First-principles data

We ran rev-vdW-DF2 on a single Sn_Si substitution 5.4 Å below the Si-terminated (021) surface of C49-TiSi2 (axes a < c < b) (remark: the real surface would probably be partly covered by its own adatoms) and found that its vertical offset of Sn above the highest atoms of the clean substrate is -5.41 Å, its off-centre displacement of the tin atom is 0.12 Å, its r(Sn–nearest Si) is 2.58 Å, its r(Sn–nearest Ti) is 2.65 Å, its AIM atomic charge q_Sn is -0.48 e and its largest host-lattice atomic displacement u_max is 0.26 Å.
When Si/Ti-terminated TiSi(210) with one Si atom 5.0 Å below the surface replaced by Sn (axes b < c < a) is calculated with rev-vdW-DF2, the vertical offset of Sn above the highest atoms of the clean substrate is -4.95 Å, the off-centre displacement of the tin atom is 0.13 Å, the r(Sn–nearest Si) is 2.56 Å, the r(Sn–nearest Ti) is 2.62 Å, the AIM atomic charge q_Sn is -0.85 e and the largest host-lattice atomic displacement u_max is 0.20 Å.